{"compound": "loss of one H atom from adsorbed CH3C to the Al/Ru-terminated RuAl(110) surface, leaving CH2C* and H*", "method": "RPBE//rev-vdW-DF2", "remark": "not checked against measurements", "ΔE_rxn (species adsorbed separately) [eV]": 0.24}
{"compound": "H-terminated Ge(110) (one H per surface Ge atom)", "system": "etch step (*Ge)(*GeH)GeCl2 → the surface without it + GeCl2(g) (GeCl2 leaving; once the site has reacted with 1 HCl), in-plane cell area of 1.36 nm²", "method": "r2SCAN+rVV10", "remark": "not checked against measurements", "ΔE to the adsorbed products, before desorption [eV]": 0.40}